Compound; Symmetry; System; Functional; Remark; Result
TaTi7C8; Fm-3m, cubic; -; r2SCAN; -; "states at Fermi level with spin-orbit coupling 0.17 per eV per atom; cohesive energy with spin-orbit coupling 7.29 eV/atom"
BP0.238As0.762O4; I-4, tetragonal; randomly substituted solid solution; r2SCAN; -; "mean nearest neighbour distances (P–O) 1.53 Å; mean nearest neighbour distances (As–O) 1.68 Å"
tetradymite-type Bi2Te2Se; R-3m, rhombohedral; -; r2SCAN+rVV10; -; "nearest neighbours (Bi–Te) 3.04 Å; nearest neighbours (Bi–Se) 3.10 Å"
Mg1.476Ni0.524Si; Fm-3m, cubic; randomly substituted solid solution; r2SCAN; The cell didn't keep the structure that is given, since its atoms moved up to 1.8 Å from their sites, so its values are those of a distorted form; "mean lengths of the given structures bonds (Mg–Si) 2.78 Å; mean lengths of the given structures bonds (Ni–Si) 2.49 Å"
Ba2GeP2; P21/c, monoclinic; C_P, 4e site (0.24, 0.6, 0.66); r2SCAN+rVV10 with HSE06 band edges; -; "transition level above valence band (+1/0) 0.24 eV; transition level below conduction band (+1/0) 0.70 eV; transition level above valence band (0/-1) 0.48 eV; transition level below conduction band (0/-1) 0.46 eV"
(110) CuBa2F6 surface; Cmce, orthorhombic; terminated by F over Ba; r2SCAN; -; surface energy 0.59 J/m2
C11b MoSi2; -; dilute Te dopant; r2SCAN; it replaces Si; "heat of solution at saturation 3.04 eV; change of volume 10.0 Å³ per solute atom"
(100) MgP4 surface; P21/c, monoclinic; terminated by half a layer of Mg over P, from the bulk band edges; HSE06; -; ionization potential 4.32 eV
Mg2GeS4; Pnma, orthorhombic; Va_S, Wyckoff position 8d at (0.17, 0.52, 0.25); r2SCAN with HSE06 band edges; further charges may be stable; "zero phonon line (electron capture at charge +1) 2.29 eV; relaxation energy (electron capture at charge +1) 1.07 eV; mean phonon energy (electron capture at charge +1) 33 meV; lower bound on the Huang Rhys factor (electron capture at charge +1) 32.4; classical barrier to nonradiative capture (electron capture at charge +1) 0.35 eV; emission peak if radiative (electron capture at charge +1) 1.22 eV"
Ca4CN4; Pnma, orthorhombic; Va_Ca, Wyck. 4c, x/a = 0.38, y/b = 0.25, z/c = 0.88; r2SCAN with HSE06 band edges; -; "zero phonon line (electron capture at charge -1) 1.48 eV; relaxation energy (electron capture at charge -1) 0.50 eV; mean phonon energy (electron capture at charge -1) 52 meV; lower bound on the Huang Rhys factor (electron capture at charge -1) 9.7; classical barrier to nonradiative capture (electron capture at charge -1) 0.47 eV; emission peak if radiative (electron capture at charge -1) 0.97 eV"
C13H20N2O; P-1; H vacancy, site 2i at 0.09 0.23 0.51; r2SCAN+rVV10 with HSE06 band edges; -; "zero phonon line (hole capture at charge -1) 3.91 eV; relaxation energy (hole capture at charge -1) 0.57 eV; mean phonon energy (hole capture at charge -1) 117 meV; classical barrier to nonradiative capture (hole capture at charge -1) 4.85 eV; emission peak if radiative (hole capture at charge -1) 3.33 eV; emission width at 300 K (hole capture at charge -1) 0.61 eV"
Fe3Y4B6; C2/m, monoclinic; Fe–Y antisite pair, charge: 0; r2SCAN; -; energy to exchange two nearby atoms 1.51 eV
L12 FeNi3; Pm-3m; dilute Si solute; r2SCAN; it replaces Fe; "heat of solution at saturation 0.30 eV; change of volume -1.5 Å³ per solute atom"
orthorhombic MgSiN2; Pna21; Yb on Mg's site, in the growth that favours it most; r2SCAN with HSE06 band edges; -; formation energy with Fermi level in mid gap 0.96 eV
TiO2; -; migration of the hydrogen interstitial, rutile, q=+1; RPA+ on HSE06's orbitals; "The test that the top is a first-order saddle didn't settle; this method missed its lab check"; migration barrier (along [0 0 1]) 0.78 eV
(011) K2Be(SeO4)2·2H2O surface; P21/c, monoclinic; terminated by OH over O, from the bulk band edges; r2SCAN; -; electron affinity 2.61 eV
(20-1) RuFeSr2O6 surface; C2/m, monoclinic; terminated by half a layer of Fe over O, from the bulk band edges; HSE06; -; ionization potential 4.96 eV
ZB GaAs; -; As_Ga-As_Ga complex; HSE06; -; "metastable transition level above valence band (+2/+1) 0.73 eV; metastable transition level below conduction band (+2/+1) 0.62 eV"
(111) SnCdAg2SeS3 surface; Cm, monoclinic; terminated by S over Sn, from the bulk band edges; HSE06; -; electron affinity 4.88 eV
ZnYAsO; P4/nmm, tetragonal; As_O; r2SCAN with HSE06 band edges; -; "transition level above valence band (+1/0) 0.83 eV; transition level below conduction band (+1/0) 0.97 eV; transition level above valence band (0/-1) 1.13 eV; transition level below conduction band (0/-1) 0.66 eV"
(01-1) C18H10N4O4Zn surface; P-1, triclinic; terminated by half a layer of C over H; r2SCAN+rVV10; -; surface energy 0.21 J/m2
(10-10) FeLa6Ge2S14 surface; P3, trigonal; terminated by S over S, La, GeS, LaS, S, La, S, S and Fe, from the bulk band edges; r2SCAN; -; electron affinity 4.16 eV
orthorhombic perovskite AlScO3; -; F_O, 4c position, (x, y, z) = (0.46, 0.25, 0.62), growth chemical potentials minimizing the defect's E_form; r2SCAN with HSE06 band edges; further charges may be stable; formation energy with Fermi level in mid gap -0.40 eV
AlYGeO5; Pbam, orthorhombic; Va_Ge^{×}, under germanium-rich conditions; r2SCAN; -; formation energy 10.17 eV
(10-10) ScZnAgF6 surface; P-31c, trigonal; terminated by Zn (out of ZnSc) over half a layer of F, half a layer of F, Sc (out of ZnSc) and Ag2F4, from the bulk band edges; HSE06; -; electron affinity 1.77 eV
(10-3) Nb2Ca4O9 surface; P21/c, monoclinic; terminated by O over CaNb2O4, from the bulk band edges; r2SCAN; -; electron affinity 2.24 eV
Ga0.875V0.125N; P63mc, hexagonal; randomly substituted solid solution; r2SCAN; -; "mixing energy 66.5 meV/atom; interaction parameter 1.217 eV per shared site; density 5.89 g/cm³; volume above Vegard's law 2.1 %"
(11-20) Ba7AlB6O18 surface; R-3, rhombohedral; terminated by half a layer of O over Ba; r2SCAN; -; outer atoms move out from slab middle (O) 0.43 Å
La3GaO6; Cmc21; La vacancy, site 8b at 0.19 0.39 0.04; r2SCAN with HSE06 band edges; -; "transition level above valence band (0/-1) 1.57 eV; transition level below conduction band (0/-1) 3.91 eV; transition level above valence band (-1/-3) 1.71 eV; transition level below conduction band (-1/-3) 3.77 eV"
SbAs3Se6; P21/m, monoclinic; As_Sb, in the growth regime where the defect forms most readily; r2SCAN+rVV10 with HSE06 band edges; further charges may be stable; "formation energy with Fermi level at valence band top (charge 0) 0.03 eV; formation energy with Fermi level at valence band top (charge -2) 1.78 eV"
La2MgRh0.75Ti0.25O6; P21/c; random alloy; HSE06; -; theoretical band gap 1.60 eV
GeSiSe3; C2/m, monoclinic; F_Se, Wyckoff position 4i (0.31, 0, 0.12); r2SCAN+rVV10 with HSE06 band edges; -; emission width at 300 K (electron capture at charge 0) 0.34 eV